DFT results

Calculations on the Hf-N pair (Hf_Al–N_i) in aluminum nitride (charge +1, spin 1/2, about C1 symmetry, nucleus: Al with 4 N at 1.80 to 1.86 Å, 1.8 Å from the atom with the most spin) with PBEsol on HSE06 geometries yield a ²⁷Al CQ of 5.35 MHz and a site spin magnetisation (Voronoi-cell integration) of 0.009 electrons.